Computed values

Within r2SCAN meta-GGA, Al (P4132) is found to have an aluminum 3p density of states at the Fermi energy per eV per aluminum atom of 0.25.

Within r2SCAN+rVV10, C22H42Cl4N4Pd (C2/m) is found to have a per-atom electron population of the occupied C(2p) states of 2.9, a barycentre of the filled part of the C 2p band referenced to the valence band edge Ev of -5.25 eV, a per-atom electron population of the occupied Cl(3p) states of 5.5 and a barycentre of the filled part of the Cl 3p band referenced to the valence band edge Ev of -1.85 eV.

Within r2SCAN meta-GGA, Zr3TiMn8 (P3m1) is found to have an average Bader charge of Zr of 1.16 e, an average Bader charge of Ti of 1.07 e and an average Bader charge of Mn of -0.57 e.

Sc2Pt3CuSi4 (P-4m2) was studied in r2SCAN meta-GGA, where its elastic stiffness constant C11 equals 206 GPa, its elastic stiffness constant C12 equals 108 GPa, its elastic stiffness constant C13 equals 154 GPa, its elastic stiffness constant C33 equals 244 GPa, its elastic stiffness constant C44 equals 58.6 GPa and its elastic stiffness constant C66 equals 53.1 GPa.

Within r2SCAN+U, Mn2(CO3)3 (P-1) is found to have a maximum integrated spin magnetization within an atomic sphere of 3.38 μ_B.

Y5Rh4Sn (P4/mmm) was studied in r2SCAN meta-GGA, where its computed electronic band gap equals 0.00 eV.

Within r2SCAN meta-GGA, V3Cr2Au (P4/mmm) is found to have a density of states at the Fermi level with spin-orbit coupling of 0.78 per eV per atom.

Within r2SCAN+U, Sr5Ca3Co6Fe2O24 (P1) is found to have a ⟨V_Bader⟩(Sr) of 14.9 Å³, a ⟨V_Bader⟩(Ca) of 11.6 Å³, a ⟨V_Bader⟩(Co) of 6.9 Å³, a ⟨V_Bader⟩(Fe) of 6.6 Å³ and a ⟨V_Bader⟩(O) of 11.8 Å³.